Calculated properties

InSnBr₃ (space group R3c, #161) by DD-RSH-CAM with spin-orbit coupling -> calculated lowest direct band-to-band transition energy minus band gap in DD-RSH-CAM 0.15 eV
Sr₂PI (space group R-3m, #166) by DD-RSH-CAM with spin-orbit coupling -> calculated lowest direct band-to-band transition energy minus band gap in DD-RSH-CAM 0.15 eV
Na₂Be₄CP₂ (space group I4/mmm, #139) by DD-RSH-CAM -> calculated lowest direct band-to-band transition energy minus band gap in DD-RSH-CAM 0.00 eV
TlHgSeS (space group C2) by DD-RSH-CAM with spin-orbit coupling -> calculated lowest direct band-to-band transition energy minus band gap in DD-RSH-CAM 0.67 eV
Cs₂Tl₅Br₇ (space group R-3m, #166) by DD-RSH-CAM with spin-orbit coupling -> calculated lowest direct band-to-band transition energy minus band gap in DD-RSH-CAM 0.32 eV
Li₄Ca₃Si₂N₆ (space group P-1, #2) by DD-RSH-CAM -> calculated lowest direct band-to-band transition energy minus band gap in DD-RSH-CAM 0.15 eV
TlPbBr₂Cl (space group Cmcm, #63) by DD-RSH-CAM with spin-orbit coupling -> calculated lowest direct band-to-band transition energy minus band gap in DD-RSH-CAM 0.00 eV
BaSnS₂ (space group P2₁/c, #14) by DD-RSH-CAM with spin-orbit coupling -> calculated lowest direct band-to-band transition energy minus band gap in DD-RSH-CAM 0.18 eV
matlockite PbClF by DD-RSH-CAM with spin-orbit coupling -> calculated lowest direct band-to-band transition energy minus band gap in DD-RSH-CAM 0.12 eV
Na₂HgSiS₄ (space group I-4, #82) by DD-RSH-CAM with spin-orbit coupling -> calculated lowest direct band-to-band transition energy minus band gap in DD-RSH-CAM 0.32 eV
LiBF₄ (space group I4₁/a, #88) by DD-RSH-CAM -> calculated lowest direct band-to-band transition energy minus band gap in DD-RSH-CAM 0.24 eV
Ag2ZnGeSe4 (space group I-4) by DD-RSH-CAM with spin-orbit coupling -> calculated lowest direct band-to-band transition energy minus band gap in DD-RSH-CAM 0.00 eV